When an O atom (in C4H12NO3Si; bonded to H and O; accepting an H bond from O, donating an H bond to O) of the adsorbed product of the step O-SiH2(NHtBu)* + O3 → O-SiH(NHtBu)(OOOH)* (earlier: SiH2(NHtBu)2 binds at O-H and loses NHtBu as tBuNH2) on (101) surface of α-cristobalite SiO2 with a single-silanol density of 4.9 nm⁻² (coverage 0.61 per nm²) is calculated with r²SCAN ΔSCF on r²SCAN+rVV10 geometries (remark: not checked against measurements; the product may have lower forms; less sure, as electrons probably drifted into a level that the hole pulls down), the O 1s core-level shift with respect to O bound to another O in gaseous O3 is -2.29 eV and the final-state term of the O 1s CLS (ref. O bound to O in gas-phase O3) is -1.45 eV.